rev-vdW-DF2//r²SCAN+rVV10 run on bare Ru(0001), reaction MoO2(acac)2 → MoO(acac)2* + O* (MoO2(acac)2 = bis(acetylacetonato)dioxomolybdenum), 1.57 nm² cell (remark: r2SCAN+rVV10 missed its lab check on barriers; an unconfirmed saddle) finished: ETS − E(separated reactants) = -3.04 eV
ωB97M-V//r²SCAN+rVV10 run on amorphous HfO2 with 6.7 OH/nm², reaction O-H* + Hf(OiPr)4 → O-Hf(OiPr)3* + iPrOH (Hf(OiPr)4 = tetraisopropoxohafnium) at a full inhibitor layer of (dimethylamino)trimethylsilane (bound by SiMe3(NMe2) + H* → SiC3H9* + C2H7N; 2.5 per nm²), simulation cell cross-section 1.19 nm² (remark: not checked against measurements; a surface atom is drawn up, over an unknown barrier; one patch of a glass that a learned potential made) finished: final-state energy with products adsorbed, relative to reactants at infinite separation = -0.57 eV, net reaction energy with reactants and products at infinite separation = 0.24 eV
transition-state theory on rev-vdW-DF2//r²SCAN+rVV10 run on W(110) (clean surface), reaction WF6 → WF5* + F*, 1.13 nm² supercell, gas pressure 10 Pa (remark: this method missed its lab check on sticking probabilities; a lower, reacted state exists) finished: Arrhenius activation energy for reaction from the adsorbed state (250 °C) = 0.08 eV, log10 of the rate constant from the adsorbed state in s⁻¹ at 250 °C = 11.5, log10 kr (reverse reaction, kr in s⁻¹) at 250 °C = -2.0, log10 of the reactive sticking probability at 250 °C = 0.0
rev-vdW-DF2//r²SCAN+rVV10 run on Cu(111) (clean surface), reaction HfCl4 → HfCl3* + Cl* at a full inhibitor layer of thiophene (bound by thiophene → C4H3S* + ½ H2; 4.7 per nm²), less one molecule per cell,, simulation cell cross-section 1.48 nm² (remark: not checked against measurements; the inhibitors move aside, over an unknown barrier) finished: final-state energy with products adsorbed, relative to reactants at infinite separation = -0.20 eV
r²SCAN+rVV10 run on Ge(100)-(2×1) with H-Ge-Ge-H surface dimers (one H per dimer atom), reaction PCl3 → PCl2* + Cl*, simulation cell cross-section 1.28 nm² (remark: not checked against measurements; other bonds change too) finished: final-state energy with products adsorbed, relative to reactants at infinite separation = -0.44 eV
r²SCAN+rVV10 run on TiN(111), with a full layer of O in the places of the next N, and H on one O in three, carrying the product of O-H* + RuCpEt(CO)2 → O-RuEt(CO)2* + CpH, H2 adsorbed, 0.93 nm² cell (remark: the precursor's own reaction is doubtful) finished: closest-contact distance r_min from adsorbate H to surface H = 2.20 angstrom, net QTAIM (Bader) charge of the adsorbed species = 0.01 e
transition-state theory on HSE06-D3(BJ)//r²SCAN+rVV10 run on 2×1 reconstruction of Si(100) with one OH and one H coadsorbed on each dimer and OH at the same end of every dimer in a row, reaction O-H* + MoCl5 → O-MoCl4* + HCl at a full inhibitor layer of (dimethylamino)trimethylsilane (bound by SiMe3(NMe2) + H* → SiC3H9* + C2H7N; 3.4 per nm²), less one molecule per cell,, 1.18 nm² supercell, gas pressure 10 Pa (remark: not checked against measurements; with estimated vibrations) finished: Arrhenius desorption energy E_des of the gaseous product, T = 400 °C = 0.18 eV, lg(k_des/s⁻¹) for gaseous product desorption, T = 400 °C = 13.1
optB88-vdW//r²SCAN+rVV10 run on bare amorphous Al2O3, HfCl4 adsorbed on a full inhibitor layer of aniline (bound by aniline → C6H6N* + H*; 2.7 per nm²), 1.11 nm² cell (remark: not checked against measurements; one patch of a glass that a learned potential made) finished: molecular E_ads, negative for exothermic adsorption = -1.36 eV
transition-state theory on ωB97M-V//r²SCAN+rVV10 run on F/NH-terminated amorphous Si3N4 (4.3 F nm⁻², 4.3 NH nm⁻²), bis(ethylcyclopentadienyl)ruthenium adsorbed, 1.16 nm² supercell, gas pressure 10 Pa (remark: not checked against measurements; crowded by its periodic images; one patch of a glass that a learned potential made; the slab has a lower form) finished: log₁₀ of the equilibrium fractional surface coverage of the undissociated molecule at 250 °C, reactions excluded = -4.8
r²SCAN+rVV10 run on OH-terminated a-WO3 (4.1 OH/nm²) as a model for tungsten native oxide, reaction C4H10O3P* + H* → C4H10 + HO3P* at a full inhibitor layer of butylphosphonic acid (bound by BuPO3H2 + OH* → PC4H10O3* + H2O; 1.4 per nm²), simulation cell cross-section 1.46 nm² (remark: one patch of a glass that a learned potential made) finished: dTS(H–C) of the bond formed in the reaction = 1.18 angstrom, dTS(P–C) of the bond cleaved in the reaction = 1.94 angstrom, dTS(O–H) of the bond cleaved in the reaction = 1.87 angstrom, minimum possible magnitude of the transition state's imaginary frequency = 398 cm⁻¹
r²SCAN+rVV10 run on Pt(111) (clean surface), reaction Ru(EtCp)(NC4H4) → Ru(NC4H4)* + EtCp* (Ru(EtCp)(NC4H4) = (ethylcyclopentadienyl)(pyrrolyl)ruthenium), simulation cell cross-section 1.07 nm² (remark: this method missed its lab check on barriers; crowded by its periodic images; its electronic state is in doubt) finished: ETS − E(separated reactants) = -1.40 eV, largest barrier from a minimum on the path itself = 1.04 eV
transition-state theory on r²SCAN+rVV10 run on methylated amorphous SiO2 (a model of SiOCH), with 2.8 Si-CH3 and 1.4 OH per nm², carrying the product of O-H* + MoCp2H2 → O-MoH2(C5H5)* + CpH, reaction MoH2(C5H5)* + H2 → MoH3(C5H5)* + H* (with that H on an atom that held the fragment), 1.45 nm² supercell, gas pressure 10 Pa (remark: not checked against measurements; one patch of a glass that a learned potential made; the slab may have a lower form; with estimated vibrations) finished: Arrhenius activation energy for reaction from the adsorbed state (250 °C) = 1.45 eV, log10 of the first-order pre-exponential factor for reaction of the adsorbed species in s⁻¹ at 250 °C = 13.3, log10 of the rate constant from the adsorbed state in s⁻¹ at 250 °C = -0.6, log10 kr (reverse reaction, kr in s⁻¹) at 250 °C = 13.0, log10 of the forward rate per site in s⁻¹ at 250 °C, ignoring the reverse reaction = -9.1